Compound & Space group & Case & Method & Remark & Result \\
\hline
hexagonal Pt₂Si & - & +4.5% [11̄00]/[0001] shear strain & PBEsol & - & density of electronic states g(E) within roughly 0.2 eV on either side of the Fermi level 0.204 states/eV per atom; E_strained − E_unstrained 9.103 meV atom⁻¹; stress in shear 4.477 GPa \\
Ru3Ir & Pmm2 & - & LAK & - & density of electronic states g(E) within roughly 0.2 eV on either side of the Fermi level 0.781 states/eV per atom; average Fermi velocity 6.036 10⁵ m/s \\
Mg3LaZr2 & P4/mmm & - & HSE06 & - & density of electronic states g(E) within roughly 0.2 eV on either side of the Fermi level 0.886 states/eV per atom \\
intermetallic Co₇Pt & Fm3̄m & +2% (001) biaxial strain & PBEsol & - & density of electronic states g(E) within roughly 0.2 eV on either side of the Fermi level 1.175 states/eV per atom; spin polarisation of the electronic states near the Fermi level -73.76 %; largest atomic spin magnetic moment 1.814 μ_B; average in-plane normal stress (+ tensile, − compressive) 5.450 GPa \\
intermetallic TaTiAlMo₅ & I4mm & - & PBEsol & - & density of electronic states g(E) within roughly 0.2 eV on either side of the Fermi level 0.879 states/eV per atom \\
tantalum tungsten nitride TaW₂N₃ & R32 & at the lattice parameters of TaV₂N₃ & PBEsol & - & density of electronic states g(E) within roughly 0.2 eV on either side of the Fermi level 0.385 states/eV per atom; arithmetic mean of the Voigt and Reuss shear moduli 279.3 GPa; aggregate Young's modulus Y (VRH) 727.1 GPa; elastic stiffness constant C11 930.6 GPa; elastic stiffness constant C12 358.0 GPa; elastic stiffness constant C13 459.2 GPa \\
Ti2AlN & P63/mmc & +1.6% uniaxial strain along [0001] & rSCAN & - & density of electronic states g(E) within roughly 0.2 eV on either side of the Fermi level 0.457 states/eV per atom \\
A15 SnTa₃ & - & uniaxial [111] strain of +3% & HSE03 & - & density of electronic states g(E) within roughly 0.2 eV on either side of the Fermi level 0.863 states/eV per atom \\
Mn4CuAgGa2 & Pm & - & PBEsol & - & density of electronic states g(E) within roughly 0.2 eV on either side of the Fermi level 0.587 states/eV per atom \\
intermetallic CoNi₃Pt₄ & I4/mmm & - & PBEsol & - & density of electronic states g(E) within roughly 0.2 eV on either side of the Fermi level 1.404 states/eV per atom; spin polarisation of the electronic states near the Fermi level -55.94 %; largest atomic spin magnetic moment 1.904 μ_B \\
strontium zinc germanide Sr₂Zn₃Ge₅ & P4̄m2 & - & r2SCAN & doubtful & density of electronic states g(E) within roughly 0.2 eV on either side of the Fermi level 0.314 states/eV per atom \\
intermetallic PtAl₄Sn & P4/mmm & - & BEEF-vdW & - & density of electronic states g(E) within roughly 0.2 eV on either side of the Fermi level 0.282 states/eV per atom \\